the reaction Mo(PF2)(PF3)2* → Mo(PF3)2* + PF2* on Mo(110) was studied in rev-vdW-DF2, where its dTS(Mo-P), breaking bond equals 2.92 Å, its magnitude of the imaginary vibrational wavenumber at the saddle point, slab kept rigid equals 85 cm⁻¹, its net charge on the adsorbate at the saddle point (Bader partitioning) equals -1.05 e and its zero-point energy correction to the forward activation energy equals -0.01 eV. Within r2SCAN meta-GGA, the (101̄2) TB in WC (WC type) (remark: not checked against measurements) is found to have a work of separation of 6.79 J m-2. Within r²SCAN molecular dynamics, the recoil ejection of Si(OH) from the surface of Si(100)-(2×1), with one OH and one H on each dimer, and every OH on the same side of the row (Si(OH) group with 3 Si–Si bonds to the solid and its Si at 2.04 Å below the outermost atom, launched as a whole with 8.674 eV along the outward normal, 1.18 nm² surface cell, T = 0 K, single trajectory) is found to have a normal kinetic energy of Si(OH) at 101.46 fs of 0.98 eV and a normal kinetic energy of Si(OH) at 127.64 fs of 0.70 eV. Within rev-vdW-DF2//r²SCAN+rVV10, the reaction RuO4 → RuO3* + O* at a full inhibitor layer of trichloro(propyl)silane (bound by Si(nPr)Cl3 → SiC3H7Cl* + 2 Cl*; 1.3 per nm²), less one molecule per cell, on bare ruthenium(0001) (1.57 nm² surface unit cell) (remark: not checked against measurements; from a constrained structure, not a true saddle; its electronic state is in doubt) is found to have a transition-state energy referenced to the reactants at infinite separation of -4.67 eV and an increase in TS energy caused by the inhibitor, relative to the uninhibited surface, each at its best site of -0.13 eV. Within PBEsol ΔSCF on HSE06 geometries, an O atom (bonded to 2 Si at 1.61 to 1.62 Å with an angle of 137°; 4.0 Å from the defect's centre; 2.1 Å into the amorphous SiO2 from the SiO2/HfO2 interface nearest the channel's upper face) at interstitial H (charge -1; 2.2 Å into the amorphous SiO2 from the Si0.75Ge0.25/SiO2 interface at the channel's upper face) in a stack of HfO2/SiO2 on Si0.75Ge0.25(001) strained to Si (remark: atoms' shifts narrowly missed their lab check; one small model of the interface; the alloy is an ordered stand-in; includes a wider rearrangement of the stack; atoms move off their sites) is found to have a ΔEB(O 1s) relative to the same atom in the defect-free system of -0.09 eV, an initial-state contribution to the O 1s core-level shift relative to the same atom without the defect of -0.09 eV and an O 1s chemical shift due to final-state effects, relative to the same atom in the defect-free system of 0.00 eV. Within rev-vdW-DF2, C₂H₄(ads) on Rh(111) (remark: this method missed its lab check on binding energies) is found to have a Gibbs free energy change on adsorption (harmonic) at 200 °C and 10 Pa of -0.09 eV, a Gibbs free energy change on adsorption (harmonic) at 300 °C and 10 Pa of 0.15 eV and a Gibbs free energy change on adsorption (harmonic) at 400 °C and 10 Pa of 0.38 eV. Within RPBE//rev-vdW-DF2, AlH(N(CH₃)₃) adsorbed on Al-terminated RuAl(100) (remark: the same calculation in rev-vdW-DF2 missed its lab check) is found to have a formation energy relative to Al(s), CH₄(g), NH₃(g) and H₂(g) of 3.53 eV. the dissociative (e,2e) reaction of gas-phase MoFCl₄ leading to neutral MoFCl₃ and the Cl⁺ ion was studied in PBE0-D3(BJ)//ωB97X-D3(BJ) (remark: not checked against measurements), where its thermodynamic energy threshold E_thr at 0 K equals 15.07 eV. An In atom (bonded to 6 O; 2.85 Å from the defect) at interstitial H (charge +1; as a hydroxyl; nearest metals Ga at 2.3 Å, In at 2.5 Å, In at 2.8 Å, In at 3.1 Å and Zn at 3.2 Å) in amorphous InGaZnO₄ quenched at 3 K/ps was studied in HSE06 on r²SCAN geometries (remark: such values missed their lab check, which had only other elements; a learned potential made the glass), where its ¹¹⁵In quadrupole coupling C_Q (eQV_zz/h) equals 194 MHz. Within RPBE, Oᵢ diffusion in fcc Ni (path: the lowest for long-range travel) (remark: a rival form or path lies close; this method missed its lab check) is found to have a lowest principal component of the activation elastic dipole tensor, transition state minus the orientation average of the ground state (positive if the crystal expands) of -6.4 eV, a middle principal value of the elastic dipole difference between the transition state and the orientational average of the ground state, positive for expansion of 2.9 eV and a largest principal value of the saddle-point elastic dipole tensor relative to the orientationally averaged ground-state dipole tensor (positive for lattice expansion) of 2.9 eV. Ta (Im3̄m, cubic) (fully relaxed (112)[1̄1̄1] shear deformation) was studied in DFT (PBEsol) (remark: past the first instability in r2SCAN), where its Cauchy shear stress at 17.5% shear strain equals 6.87 GPa, its Cauchy shear stress at 19.7% shear strain equals 6.97 GPa, its Cauchy shear stress at 21% shear strain equals 6.94 GPa, its Cauchy shear stress at 22.8% shear strain equals 6.74 GPa and its Cauchy shear stress at 24.5% shear strain equals 6.21 GPa. Within ωB97M-V/C-PCM//B3LYP-D4, the Si-O bond-breaking reaction in wet etching of borosilicate glass (modeled as a SiF₃-OB(OH)₂ cluster) by aqueous OH⁻ (explicit solvation by 3 further H2O, 1 mol dm⁻³ etchant, by an associative mechanism) (remark: this method missed its lab check) is found to have a Gibbs free energy of the product complex relative to the separated reactants at 25 °C of -92.3 kJ/mol.